Calculated properties

We ran optB88-vdW on neutral Au on the Sb site (AuSb) in In$_2$Au$_4$SbBi [I4/mmm] (32-atom cell, from the pure elements) (remark: doubtful: it includes the strain energy of another functional's geometry) and found that its formation energy E$_f$ is 0.29 eV. We ran DFT-HSE06 on a neutral Al-on-In antisite (13-fold site) in In2Al [Fddd] (36-atom cell, In-rich) (remark: doubtful: it includes the strain energy of another functional's geometry) and found that its formation energy E$_f$ is 0.04 eV. We ran DFT-r2SCAN on neutral interstitial C ($\mathrm{C_{i}}$) in Zr$_4$SiC$_2$ [P2$_1$/m] (28-atom cell, from the pure elements) and found that its formation energy E$_f$ is 0.33 eV. We ran DFT-PBEsol on a neutral Bi vacancy in Sc3Hf3MnBi2 [P-62m] (27-atom cell, from the pure elements) and found that its formation energy E$_f$ is 3.29 eV.